First-principles data

* tetragonal Bi$_2$Mg$_2$K in I4/mmm: r2SCAN+rVV10 a-axis plasma frequency 2.13 eV, ω$_p$,b 2.13 eV, ω$_p$,c 4.04 eV, largest principal plasma frequency 4.04 eV
* orthorhombic Sc$_2$YO$_4$ in Cmcm, (001)-oriented surface: r2SCAN meta-GGA workfunction 3.64 eV
* rhombohedral BeCo$_3$Si$_4$ in R3m: linear response in r2SCAN dimensionless e-ph coupling constant 0.61
* tetragonal MgKP in P4/nmm: r2SCAN+rVV10 formation energy per atom -0.82 eV atom⁻¹
* PbZn2Pt2O8 in Pnnm: HSE06 hybrid DFT calculated E$_g$ (direct) 2.00 eV
* tetragonal BeMgSe$_2$ in I-42d, temperature: 300: Boltzmann equation in r2SCAN+rVV10 average lattice thermal conductivity at 300 K (r2SCAN+rVV10) 18.5 W/m·K, minimum principal component of κ$_{ph}$(300 K) from the BTE at the r²SCAN level 16.98 W/m·K, r2SCAN Boltzmann-transport lattice thermal conductivity anisotropy (highest/lowest direction) at 300 K 1.14, r2SCAN Boltzmann-equation mean phonon linewidth relative to frequency at 300 K 0.59 %, proportion of κ$_L$ due to wave-like phonon tunnelling at 300 K (Boltzmann equation, r2SCAN) 0.80 %
* trigonal GaIn$_2$Pd$_2$ in P-3m1, (10-10)-oriented surface: r2SCAN meta-GGA workfunction 4.35 eV
* trigonal Mg$_2$CaP$_2$ in P-3m1, (10-11)-oriented surface: r2SCAN meta-GGA ionization energy 3.99 eV
* Tl2AgGa3Al4S12 in P21: r2SCAN meta-GGA calculated density 3.91 g/cm³, decomposition energy ΔE$_d$ (compound minus competing phases) 12 meV atom⁻¹, cohesive energy per atom 3.94 eV atom⁻¹
* tetragonal PtTe$_4$ in P4/m, (210)-oriented surface: r2SCAN+rVV10 workfunction 4.66 eV
* Si2TeS3 in C2, (110) surface: r2SCAN meta-GGA surface energy per unit area 0.59 J/m²
* ilmenite-type MnZnO$_3$, temperature: 300: Boltzmann equation in r2SCAN+U mean relative phonon linewidth at 300 K (BTE, r2SCAN+U) 1.40 %, relative contribution of phonon coherences to the lattice thermal conductivity at 300 K (BTE, r2SCAN+U) 3.00 %
* tetragonal Pt$_4$Pd$_3$Ti in I4/mmm, (114)-oriented surface: r2SCAN meta-GGA surface energy per unit area 1.74 J/m²
* monoclinic AuCuO$_3$ in Cc: r2SCAN meta-GGA bulk elastic modulus 107 GPa
* ThMo6S8 in R-3, gap: G0W0, wavelength: 589, thickness: 100: r2SCAN meta-GGA calculated Kane parameter E$_p$ for the transition across the lowest direct bandgap 0.35 eV
* rhombohedral Sn$_3$Li$_3$S$_8$ in R-3m: r2SCAN+rVV10 bulk elastic modulus 46 GPa